Relaxed structures from a DFT study of the reaction HCOOH* → CHOH* + O* on Ru(0001) precovered with 1.3 cod per nm²

They can include metastable forms and reference structures, such as a clean host or a free molecule. Learned potentials proposed many of the starting structures, and made any amorphous part.

A slab (C16H24Ru100), relaxed in rev-vdW-DF2 with the first 50 atoms held:
140
Lattice="13.5531 0 0 -6.7765 11.7373 0 0 0 25" pbc="T T F"
Ru 0 1.565 6
Ru 2.711 1.565 6
Ru 5.421 1.565 6
Ru 8.132 1.565 6
Ru 10.842 1.565 6
Ru -1.355 3.912 6
Ru 1.355 3.912 6
Ru 4.066 3.912 6
Ru 6.777 3.912 6
Ru 9.487 3.912 6
Ru -2.711 6.26 6
Ru 0 6.26 6
Ru 2.711 6.26 6
Ru 5.421 6.26 6
Ru 8.132 6.26 6
Ru -4.066 8.607 6
Ru -1.355 8.607 6
Ru 1.355 8.607 6
Ru 4.066 8.607 6
Ru 6.776 8.607 6
Ru -5.421 10.955 6
Ru -2.711 10.955 6
Ru 0 10.955 6
Ru 2.711 10.955 6
Ru 5.421 10.955 6
Ru 1.355 0.782 8.138
Ru 4.066 0.782 8.138
Ru 6.777 0.782 8.138
Ru 9.487 0.782 8.138
Ru 12.198 0.782 8.138
Ru 0 3.13 8.138
Ru 2.711 3.13 8.138
Ru 5.421 3.13 8.138
Ru 8.132 3.13 8.138
Ru 10.843 3.13 8.138
Ru -1.355 5.477 8.138
Ru 1.355 5.477 8.138
Ru 4.066 5.477 8.138
Ru 6.777 5.477 8.138
Ru 9.487 5.477 8.138
Ru -2.711 7.825 8.138
Ru 0 7.825 8.138
Ru 2.711 7.825 8.138
Ru 5.421 7.825 8.138
Ru 8.132 7.825 8.138
Ru -4.066 10.172 8.138
Ru -1.355 10.172 8.138
Ru 1.355 10.172 8.138
Ru 4.066 10.172 8.138
Ru 6.777 10.172 8.138
Ru 0.003 1.587 10.272
Ru 2.699 1.568 10.279
Ru 5.416 1.565 10.261
Ru 8.144 1.57 10.254
Ru 10.852 1.561 10.27
Ru -1.337 3.908 10.271
Ru 1.344 3.902 10.272
Ru 4.083 3.917 10.264
Ru 6.775 3.901 10.275
Ru 9.474 3.92 10.27
Ru -2.709 6.256 10.271
Ru 0.006 6.254 10.28
Ru 2.712 6.254 10.265
Ru 5.42 6.264 10.276
Ru 8.132 6.258 10.264
Ru -4.06 8.617 10.273
Ru -1.353 8.629 10.262
Ru 1.353 8.617 10.271
Ru 4.072 8.603 10.267
Ru 6.77 8.605 10.269
Ru -2.687 10.948 10.269
Ru -0.016 10.944 10.261
Ru -5.42 10.951 10.276
Ru 2.707 10.954 10.265
Ru 5.427 10.954 10.271
Ru 12.164 0.718 12.327
Ru 9.5 0.765 12.313
Ru 8.141 3.121 12.323
Ru 5.42 3.161 12.321
Ru 1.385 5.537 12.325
Ru 4.089 5.494 12.33
Ru 6.786 5.465 12.336
Ru 9.447 5.5 12.323
Ru 2.728 7.81 12.324
Ru 5.418 7.827 12.336
Ru 8.114 7.816 12.321
Ru 6.786 10.15 12.332
Ru -4.135 10.164 12.324
Ru 1.427 10.159 12.324
Ru 4.057 10.181 12.33
Ru 1.324 0.754 12.368
Ru 4.062 0.775 12.352
Ru 6.805 0.803 12.352
Ru 2.747 3.138 12.354
Ru 10.819 3.091 12.358
Ru -1.331 5.465 12.361
Ru -2.758 7.822 12.351
Ru 0.055 7.841 12.364
Ru 0.007 3.129 12.819
Ru -1.356 10.167 12.82
H 4.372 0.88 14.239
H 6.643 0.932 14.19
H 1.571 0.98 14.248
H 2.755 2.942 14.204
H 10.744 3.339 14.182
H -1.627 5.287 14.212
H -2.561 7.659 14.184
H -0.261 7.689 14.222
C -1.646 3.138 14.314
C 1.603 3.134 14.333
C -2.141 8.752 14.324
C -0.534 11.566 14.317
C 0.869 1.884 14.413
C -0.908 4.383 14.386
C -0.692 8.757 14.389
C -1.982 11.552 14.406
H 2.044 5.127 14.93
H 1.418 10.976 14.923
H 11.437 1.167 14.957
H -4.081 9.34 14.957
C 12.033 2.018 15.334
C 1.465 4.274 15.329
C -3.048 9.424 15.343
C 0.388 10.884 15.316
C 0.065 9.401 15.548
C -0.073 1.558 15.569
C 0.011 4.709 15.562
C -2.712 10.902 15.578
H -0.066 0.469 15.73
H -0.014 5.794 15.749
H 1.006 8.85 15.703
H -3.644 11.457 15.775
H 11.56 2.328 16.287
H 1.95 3.997 16.286
H -3.027 8.858 16.296
H 0.376 11.443 16.273
H 0.338 2.015 16.487
H -0.401 4.23 16.467
H -0.533 9.27 16.468
H -2.086 11.023 16.48
